Calculated properties

Q: What does PBEsol ΔSCF on r2SCAN+rVV10 geometries give for a surface Si atom (bonded to 3 N, and to N of the adsorbate; 0.2 Å below the adsorbate-free surface's top heavy atom; Si-N 1.73 to 1.76 Å, Si-adsorbate N 1.74 Å) beside intact adsorbed SiH2(NHtBu)2 on pristine (0001) facet of β-phase Si3N4 (0.67 nm⁻² coverage) (remark: its lab check passed, but had no case like this; the surface is metastable, as it has a lower form; partly dissociated, with a bond stretched by over 18%; at best metastable, as a reacted form is lower)?
A: The core-level Si 2p3/2 binding energy (from the vacuum level of the adsorbate-free surface, calibrated to one measured line) is 107.22 eV and the core-level Si 2p3/2 binding-energy shift (relative to the substrate's own line) is 0.50 eV.

Task: estimate the RPBE ΔSCF on r2SCAN+rVV10 geometries result for a surface Si atom (bonded to 3 Co and 2 Si, and to I and Hf of the adsorbate; level with the adsorbate-free surface's top heavy atom; one of 2 alike) beside reacted HfI4 (split into HfI3 (on Co and Si) and I (on Co and Si)) on bare CoSi2(111), ending in a Si-Co-Si trilayer (coverage 0.91 per nm²) (remark: its lab check passed, but had no case like this; other products may be lower).
Answer: core-level Si 2p3/2 binding energy (from the Fermi level, calibrated to one measured line) 99.34 eV and core-level Si 2p3/2 binding-energy shift (relative to the substrate's own line) -0.16 eV

Task: estimate the PBEsol ΔSCF on r2SCAN+rVV10 geometries result for a Si atom (bonded to 4 O) of intact adsorbed Si(OEt)4 on NiSi(010) (clean surface, Pnma indexing, b = shortest axis) (0.44 nm⁻² coverage) (remark: its lab check passed, but had no case like this; the thin slab distorts; the surface is metastable, as it has a lower form).
Answer: core-level Si 2p3/2 binding energy (from the Fermi level, calibrated to one measured line) 103.61 eV and core-level Si 2p3/2 binding-energy shift (relative to the substrate's own line) 3.85 eV

Q: What does HSE06 ΔSCF on r2SCAN+rVV10 geometries give for a surface Si atom (bonded to H and 2 Si, and to Cl of the adsorbate; 0.1 Å above the adsorbate-free surface's top heavy atom) beside adsorbed atomic Cl on H-terminated Si(100)-(2×1) (one H per dimer atom) (0.85 nm⁻² coverage) (remark: its lab check passed, but had no case like this; a bond of the surface opens)?
A: The core-level Si 2p3/2 binding energy (from the vacuum level of the adsorbate-free surface, calibrated to one measured line) is 105.13 eV and the core-level Si 2p3/2 binding-energy shift (relative to the substrate's own line) is 1.22 eV.

Task: estimate the PBEsol ΔSCF on r2SCAN+rVV10 geometries result for a Si atom (in C8H22N2Si; bonded to H and 2 N, and to 2 Ru of the surface) of reacted SiH2(NHtBu)2 (turned into C8H23N2Si (with H from the slab, on Ru)) on Ru(0001), with a full layer of H in fcc hollows (coverage 0.63 per nm²) (remark: its lab check passed, but had no case like this; other products may be lower).
Answer: core-level Si 2p3/2 binding energy (from the Fermi level, calibrated to one measured line) 101.19 eV

Task: estimate the HSE06 ΔSCF on r2SCAN+rVV10 geometries result for a Si atom (in C3H9Si; bonded to 3 C, and to O of the surface) of reacted SiMe3Cl (split into C3H9Si (on O) and Cl (on Zr)) on hydroxylated monoclinic ZrO2(001), with 7.5 bridging OH per nm² (coverage 0.93 per nm²) (remark: its lab check passed, but had no case like this; other products may be lower).
Answer: core-level Si 2p3/2 binding energy (from the vacuum level of the adsorbate-free surface, calibrated to one measured line) 105.81 eV

Task: estimate the HSE06 ΔSCF on r2SCAN+rVV10 geometries result for a surface Si atom (bonded to H and 2 O, and to O of the adsorbate; 0.4 Å above the adsorbate-free surface's top heavy atom) beside adsorbed atomic O on α-cristobalite SiO2(101) with 4.9 Si-H groups per nm² (0.61 nm⁻² coverage) (remark: its lab check passed, but had no case like this; at best metastable, as a reacted form is lower; a bond of the surface opens).
Answer: core-level Si 2p3/2 binding energy (from the vacuum level of the adsorbate-free surface, calibrated to one measured line) 108.08 eV and core-level Si 2p3/2 binding-energy shift (relative to the substrate's own line) -0.28 eV

Task: estimate the PBEsol ΔSCF on r2SCAN+rVV10 geometries result for a Si atom (bonded to 4 Cl, and to O of the surface) of intact adsorbed SiCl4 on hydroxylated anatase TiO2(001) at a terminal OH coverage of 4.7 nm⁻² (0.78 nm⁻² coverage) (remark: its lab check passed, but had no case like this; the real surface's full reconstruction is left out).
Answer: core-level Si 2p3/2 binding energy (from the vacuum level of the adsorbate-free surface, calibrated to one measured line) 108.49 eV

Q: What does PBEsol ΔSCF on r2SCAN+rVV10 geometries give for a Si atom (bonded to 3 H, and to O of the surface) of intact adsorbed SiH4 on ZnO(0001) (wurtzite, hydroxylated, 5.6 bridging OH/nm²) (0.92 nm⁻² coverage) (remark: its lab check passed, but had no case like this; the slab has an unscreened polarization field; the slab's own field lowers the top's lines by roughly 0.2 eV against the substrate's; at best metastable, as a reacted form is lower; a bond of the surface opens)?
A: The core-level Si 2p3/2 binding energy (from the vacuum level of the adsorbate-free surface, calibrated to one measured line) is 104.14 eV.

Task: estimate the r2SCAN ΔSCF on r2SCAN+rVV10 geometries result for a Si atom (in C4H12NSi; bonded to 2 H and N, and to N of the surface) of the adsorbed product of the step SiH2(NHtBu)2 → SiH2(NHtBu)* + NHtBu* on bare TiN(100) (coverage 0.86 per nm²) (remark: its lab check passed, but had no case like this; the program warned about the relaxation's electronic state; the product may have lower forms; the hole is probably overscreened in this small cell).
Answer: core-level Si 2p3/2 binding energy (from the Fermi level, calibrated to one measured line) 102.11 eV

Task: estimate the PBEsol ΔSCF on r2SCAN+rVV10 geometries result for a surface Si atom (bonded to 3 C, and to Br of the adsorbate; level with the adsorbate-free surface's top heavy atom) beside reacted HBr (split into Br (on Si) and H (on C)) on non-passivated (11-20) surface of 4H-SiC (0.93 nm⁻² coverage) (remark: its lab check passed, but had no case like this; other products may be lower).
Answer: core-level Si 2p3/2 binding energy (from the vacuum level of the adsorbate-free surface, calibrated to one measured line) 105.58 eV and core-level Si 2p3/2 binding-energy shift (relative to the substrate's own line) 0.01 eV

Q: What does HSE06 ΔSCF on r2SCAN+rVV10 geometries give for a Si atom (bonded to 3 H, and to O of the surface) of intact adsorbed SiH3Cl on HfO2(-111) (monoclinic, hydroxylated, 2.3 terminal OH nm⁻² + 2.3 bridging OH nm⁻²) (0.76 nm⁻² coverage) (remark: its lab check passed, but had no case like this; partly dissociated, with a bond stretched by over 18%; at best metastable, as a reacted form is lower)?
A: The core-level Si 2p3/2 binding energy (from the vacuum level of the adsorbate-free surface, calibrated to one measured line) is 106.33 eV.

Task: estimate the PBEsol ΔSCF on r2SCAN+rVV10 geometries result for a Si atom (in Cl5Si2; bonded to 3 Cl and Si) of reacted Si2Cl6 (split into Cl5Si2 (on P) and Cl (on In)) on clean InP(110) (0.68 nm⁻² coverage) (remark: its lab check passed, but had no case like this; other products may be lower).
Answer: core-level Si 2p3/2 binding energy (from the vacuum level of the adsorbate-free surface, calibrated to one measured line) 107.72 eV

Q: What does r2SCAN ΔSCF on r2SCAN+rVV10 geometries give for a Si atom (in C3H9Si; bonded to 3 C, and to 3 Ta of the surface) of reacted SiMe3Cl (split into C3H9Si (on Ta) and Cl (on Ta)) on bare Ta(110) slab (0.81 nm⁻² coverage) (remark: its lab check passed, but had no case like this; other products may be lower)?
A: The core-level Si 2p3/2 binding energy (from the Fermi level, calibrated to one measured line) is 99.77 eV.

Q: What does PBEsol ΔSCF on r2SCAN+rVV10 geometries give for a Si atom (in Cl3Si; bonded to 3 Cl, and to As of the surface) of the adsorbed product of the step Si2Cl6 → SiCl3* + SiCl3* (SiCl3 = trichlorosilyl) on clean GaAs(110) (0.74 nm⁻² coverage) (remark: its lab check passed, but had no case like this; the product may have lower forms)?
A: The core-level Si 2p3/2 binding energy (from the vacuum level of the adsorbate-free surface, calibrated to one measured line) is 107.58 eV.